Calculated properties

| formula | symmetry | case | theory | remark | result |
|---|---|---|---|---|---|
| V3S2 | - | substitutional Ti impurity at the vanadium site (Ti_V) (13-fold site) in a sheet, Ti doping level: 16.7% | MS-PBEl | - | density of states within about 0.4 eV of the Fermi level 0.661 states/eV per atom |
| Pd7ZrAs2 | I4/mmm | (100) face, slab thickness = 8.1 Å | vdW-DF2 | doubtful: it includes the strain energy of another functional's geometry | surface energy 0.89 J/m² |
| Pb5STe2Se2 | Imm2 | - | HSE06 | doubtful: the cell and its end members may not have kept one structure | energy of mixing from Pb5SSe4 and Pb5STe4 in the Immm structure 16.90 meV/atom |
| AgYLaCa | P4mm | (110) face, slab thickness = 7.7 Å | PBEsol | - | density of states within about 0.2 eV of the Fermi level 1.375 states/eV per atom |